Computed values

- Bi3Rh (Pnma), (001)-oriented surface, slab: large: the study of adsorption in BEEF-vdW (on RPBE's structures) Bayesian error estimate for the OH adsorption energy (BEEF-vdW) 0.23 eV, Bayesian error estimate for the OOH adsorption energy (BEEF-vdW) 0.35 eV, BEEF-vdW ensemble uncertainty in the adsorption energy difference between OH and OOH 0.18 eV